| crystal | system | functional | bond length from Ga to the ligand's thiol S [Å] | shortest Ga–O(aqua) bond length [Å] | greatest gallium–oxygen bond length to an aqua ligand [Å] |
|---|---|---|---|---|---|
| [Ga(CH3S)(H2O)5]²⁺ dissolved in water | octahedral, singlet, ligand bound by 1 thiol S; ligand, in any protonation state: methanethiolate | B3LYP-D4/C-PCM with no outer waters | 2.266 | 2.050 | 2.077 |